DFT results

crystal; case; theory; remark; shortest edge of the pseudocubic cell [Å]; middle edge of the pseudocubic cell [Å]; longest edge of the pseudocubic cell [Å]
cation-anion co-doped ZrO2 (La on 3.12% of metal sites, Cl on 1.56% of anion sites) in the antipolar orthorhombic Pbca phase; stress-free, one quasi-random Zr31LaO63Cl cell; r²SCAN+rVV10; not checked against measurements; 5.063; 5.116; 5.292